First-principles data

We ran DFT-PBEsol on the (0 1 0) surface of PtNi₃ [C2/m, no. 12] (6.5 Å film) and found that its density of states within about 0.2 eV of the Fermi level is 1.623 states/eV per atom, its spin polarisation near the Fermi level is -72.07 % and its largest spin moment on one atom is 0.846 μB.

When Al5PSbAs3 [Cm] is calculated with SCAN (remark: doubtful: it includes the strain energy of another functional's geometry), the formation energy is -0.53 eV per atom.

When MgRh₂Si [Fm-3m, no. 225] is calculated with HISS, the density of states within about 0.4 eV of the Fermi level is 0.197 states/eV per atom.

When Hf substituting for Zr in ZrMnFeP₂ [I-4m2, no. 119] (1 in 5) is calculated with r²SCAN+SOC, the density of states within about 0.4 eV of the Fermi level is 0.526 states/eV per atom.

We ran DFT (r2SCAN) on In₂Ga₂SeS₃ [Fmm2, no. 42] and found that its formation energy is -0.63 eV per atom.

We ran DFT (LDA) on a neutral Y vacancy in Ba₂YAuO₆ [Fm-3m, no. 225] (40-atom cell, from the pure elements) (remark: doubtful: it includes the strain energy of another functional's geometry) and found that its formation energy is 13.11 eV.

We ran SevenNet-0 (machine-learned potential) on the (101) surface of AgCu5Zn4 [P4/mmm] (8.6 Å film) and found that its surface energy is 1.26 J/m².

We ran hybrid DFT (HSE06) on neutral Nb on the Hf site in HfZr₃NbN₅ [I4mm, no. 107] (50-atom cell, from the pure elements) (remark: doubtful: it includes the strain energy of another functional's geometry) and found that its formation energy is 1.24 eV.

We ran r²SCAN+SOC on the (010) surface of Mg3Au2Zn4 [C2/m] (8.5 Å film) (remark: doubtful: it includes the strain energy of another functional's geometry) and found that its surface energy is 1.05 J/m².

When Ti2Ru3Ga [P4/mmm] is calculated with HSE12s, the calculated band gap is 0.00 eV.

We ran hybrid DFT (HSE06) on Au3Cu2In [Cmmm] (remark: doubtful: it includes the strain energy of another functional's geometry) and found that its formation energy is -0.12 eV per atom.

We ran DFT-PBEsol on K₂AsOF₅ [I4mm, no. 107] and found that its volume is 15.6 Å³ per atom.

We ran MS1 on In substituting for Ag (6-fold site) in YAg5 [F-43m] (1 in 20) and found that its density of states within about 0.4 eV of the Fermi level is 0.449 states/eV per atom.

We ran OFR2 on the (0 0 1) surface of WAg [Cmme, no. 67] (9.3 Å film) and found that its work function is 4.56 eV.

We ran MACE-MPA-0 (machine-learned potential) on K8Au4P2BiSb [Imm2] and found that its bulk modulus is 21 GPa.

We ran DFT (r2SCAN) on CdHg₄ZnS₆ [Cm, no. 8] and found that its formation energy is -0.45 eV per atom.

We ran MS1 on CdI2-type palladium ditelluride and found that its density of states within about 0.4 eV of the Fermi level is 0.467 states/eV per atom.

We ran hybrid DFT (HSE06) on Au substituting for Zn in Ag₂Zn₂Sn [P4/mbm, no. 127] (1 in 12) and found that its density of states within about 0.4 eV of the Fermi level is 0.250 states/eV per atom.

We ran hybrid DFT (HSE06) on La₃Al₂Sn₂ [Immm, no. 71] and found that its calculated band gap is 0.00 eV.

When the (110) surface of RuNi4Ga5 [P4/mmm] (4.2 Å film) is calculated with DFT-PBEsol, the surface energy is 1.50 J/m².

When Pb substituting for Tl in Tl₂ZrBr₆ [R-3, no. 148] (1 in 8) is calculated with HLE17, the net spin moment of the cell is 1 μB and the largest spin moment on one atom is 0.239 μB.

When ordered Hf₀.₅Ti₀.₅Ag [P4mm, no. 99] is calculated with PBEsol+DMFT, the calculated band gap is 0.00 eV.

We ran DFT (r2SCAN) on MgCdHf₂Bi₂ [Cmcm, no. 63] (remark: doubtful: the k-mesh, or the interpolation on it, may be too coarse) and found that its lattice constant a is 6.291 Å and its lattice constant b is 14.88 Å.

We ran BEEF-vdW on the (1 0 1) surface of NiAuSn₄ [P4/mmm, no. 123] (14.9 Å film) (remark: doubtful) and found that its density of states within about 0.2 eV of the Fermi level is 0.501 states/eV per atom.

We ran hybrid DFT (HSE06) on the (110) surface of BaCrO4 [I41/amd] (11.1 Å film) and found that its mean distance to the nearest neighbour is 1.810 Å, its distance between the film's outermost nuclei is 10.20 Å and its shortest distance between two atoms is 1.615 Å.

When the (1 0 0) surface of RbICl [P-1, no. 2] (9.1 Å film) is calculated with DFT-PBEsol, the ionization energy is 5.33 eV.

When a neutral interstitial Li atom in Ca₆GeO₈ [Fm-3m, no. 225] (30-atom cell, from the pure elements) is calculated with rMS-RPBEl (remark: doubtful: it includes the strain energy of another functional's geometry), the formation energy is 0.12 eV.

When CoMnS₃ [P2₁/m, no. 11] is calculated with WC (remark: doubtful: it includes the strain energy of another functional's geometry), the formation energy is -0.61 eV per atom.

When Zr5GeSb3 [P63/mcm] is calculated with DFT (r2SCAN), the lattice constant a is 8.669 Å and the lattice constant c is 5.863 Å.

We ran r²SCAN+SOC on the (11-20) surface of Mo₂C (dimolybdenum carbide) [R-3m, no. 166] (5.9 Å film) and found that its work function is 3.98 eV. In the lab, Mo2C (phase not stated) shows a work function of 4.74 eV.

We ran rev-vdW-DF2 on HfPt₄Se₁₀ [P-3m1, no. 164] and found that its density of states within about 0.4 eV of the Fermi level is 0.212 states/eV per atom.

When a neutral lattice vacancy (site 2 of 2) in Mn (manganese) [P6₃/mmc, no. 194] (36-atom cell) is calculated with N12, the density of states within about 0.4 eV of the Fermi level is 1.490 states/eV per atom.